DFT results

- Sc3Au2Sn3 (P-62m): HSE calculated bandgap 0.0 eV
- Hf2TiRh3Ni2B (Amm2): MACE-MPA-0 (machine-learned potential) polycrystalline shear wave velocity 2.470 km s⁻¹, Debye temperature ΘD from the average sound velocity 342.3 K
- MgAuCu2 (I4/mmm): MACE-MPA-0 (machine-learned potential) elastic tensor component C44 60.84 GPa, Poisson's ratio (Hill) 0.327, longitudinal wave speed cL in a polycrystal 4.008 km s⁻¹, polycrystalline shear wave velocity 2.034 km s⁻¹, Debye temperature ΘD from the average sound velocity 276.1 K
- In3GaAs4 (P-4m2), +1.5% biaxial strain in the (110) plane: r²SCAN frequency of the lowest Γ-point optical mode (negative values denote imaginary frequencies) 49.35 cm⁻¹